First-principles data

| compound | symmetry | case | method | isotropic HFCC for ¹³C [MHz] | ¹³C anisotropic hyperfine parameter b (A∥ = a + 2b) [MHz] | spin-up minus spin-down electron count in the atom's Voronoi cell [electrons] | atomic s spin population ρ_s (PAW sphere) [electrons] | atomic p spin population ρ_p (PAW sphere) [electrons] |
|---|---|---|---|---|---|---|---|---|
| 3C-SiC | F-43m | Al on Si's site next to Al on Si's site, 3C polytype, charge -1, spin 1/2, about C2v symmetry, nucleus: C with 3 Si at 1.85 to 1.87 Å and 1 Al at 2.01 Å, 3.13 Å from the atom with the most spin, mean of 2 alike | HSE06 hybrid DFT | 19.8 | 12.2 | 0.117 | 0.005 | 0.068 |
| diamond (C) | - | In_C, charge +1, spin 1, about C3v symmetry, nucleus: C with 4 C at 1.52 to 1.54 Å, 3.67 Å from the atom with the most spin, mean of 6 alike | HSE06 hybrid DFT | 2.74 | 0.97 | 0.012 | 0.001 | 0.008 |